InGaSSe (Pmn21), (110) surface, 11.8 Å film by HSE06 (remark: doubtful: it includes the strain energy of another functional's geometry) -> surface energy 0.30 J/m2
Ag4In5 (100) surface (C2/m), 10.0-Å-thick slab by HSE06 (remark: doubtful: it includes the strain energy of another functional's geometry) -> surface energy 0.44 J/m2
orthorhombic Se2Si, cadmium on the silicon site, substituted fraction x = 1/12 by PBEsol (remark: doubtful: it includes the strain energy of another functional's geometry) -> substitution energy 2.14 eV
ordered Hf0.6Ti0.4N (I4/mmm), tin on the hafnium site (site 2 of 2), substituted fraction x = 1/15 by PBEsol -> substitution energy 6.44 eV